OFR2 run on CoNi2Ga3 (P4/mmm), at p = 2 GPa finished: average DOS within approximately ±0.2 eV of the Fermi level = 0.510 states/eV per atom
hybrid DFT (HSE06) run on γ-CuTi-type AgTi finished: average DOS within approximately ±0.2 eV of the Fermi level = 0.333 states/eV per atom
DFT (PBEsol) run on Ge4C (R3m), +1% biaxial strain in the (0001) plane finished: average DOS within approximately ±0.2 eV of the Fermi level = 0.133 states/eV per atom, strain energy = 2.028 meV per atom, average in-plane normal stress (+ tensile, − compressive) = 1.742 GPa
optB86b-vdW run on BaSrMgIn (F-43m) finished: average DOS within approximately ±0.2 eV of the Fermi level = 0.889 states/eV per atom, mean carrier speed at the Fermi energy = 3.655 10⁵ m/s